First-principles data

RhPtZn₄Si₂ in P6̄m2
functional: r2SCAN
formation energy from the elements: -0.42 eV atom⁻¹

Hf₆In₂N in P3̄m1
functional: r2SCAN
formation energy from the elements: -0.58 eV atom⁻¹

ordered KMg₀.₅Zn₀.₅F₃ in P4/mmm
functional: r2SCAN
formation energy from the elements: -3.21 eV atom⁻¹

Pt2AuZn in P4/mmm
functional: r2SCAN
formation energy from the elements: -0.31 eV atom⁻¹